Calculated properties

Ca3Sn2N2 (I4/mmm) by r2SCAN meta-GGA (remark: metallic, and in good metals electrons carry most of the heat) => B/G 1.42, longitudinal sound velocity v_L 5.32 km/s, shear sound velocity 3.21 km/s, average sound velocity 3.55 km/s, Debye temperature θ_D 389 K, minimum lattice contribution to the thermal conductivity 0.89 W m-1 K-1
Cu3SnSe2S2 (C2) by r2SCAN meta-GGA (remark: metallic, and in good metals electrons carry most of the heat) => B/G 2.82, longitudinal sound velocity v_L 4.52 km/s, shear sound velocity 2.22 km/s, average sound velocity 2.49 km/s, Debye temperature θ_D 270 K, minimum lattice contribution to the thermal conductivity 0.66 W m-1 K-1